First-principles data

DFT (r2SCAN) predicts that Sr2Fe4GeP3 [Amm2] has a mass of S taken up in step 1 relative to initial sample mass of 2.8 %.